[r²SCAN+rVV10] SiHMe3 adsorbed on amorphous Si3N4 with 4.3 NH2 and 4.3 NH per nm², coverage 0.86 per nm², intact (remark: one small patch, and a learned potential made the glass; the surface is metastable, as it has a lower form; at best metastable, as a reacted form is lower in r2SCAN+rVV10): shortest nonbonded distance from H of the adsorbed species to Si of the substrate surface = 2.98 Å
[r²SCAN+rVV10] clean p(2×2) Si(100) with tilted (buckled) surface dimers and adsorbed H2, coverage 0.85 per nm², intact: shortest nonbonded distance from H of the adsorbed species to Si of the substrate surface = 3.06 Å, largest H-H bond length change upon adsorption = 0.004 Å